DFT results

Crystal & Symmetry & Case & Theory & Remark & Effective mass of electrons [m0] \\
\hline
monoclinic gallium aluminum sulfide GaAlS3 & Cc, no. 9 & (001) biaxial strain, ε = -1.5% & GLLB-SC & - & 0.39 \\
CsRbClI & P4mm & -1.2% biaxial strain in the (001) plane & optB88-vdW & - & 0.38 \\
orthorhombic potassium selenide K2Se3 & Cmc21, no. 36 & (010) biaxial strain, ε = -1% & DFT-PBE & - & 0.54 \\
Pb2ZrSnO6 & P4mm & - & DFT-r2SCAN & - & 0.36 \\
Mg2ZnO3 & P-3m1 & +3% biaxial strain in the (0001) plane, other dimensions held & revTPSS & - & 0.27 \\
tetragonal ordered Sc0.5In0.5N & I41/amd, no. 141 & - & LDA (VWN) & - & 0.21 \\
W2SSe3 & C2/m & +4.5% shear strain between [010] and [100] & GFN1-xTB (tight binding) & doubtful & 0.62 \\
bismuth sulfide Bi2S3 & - & two-dimensional crystal & WC & - & 0.15 \\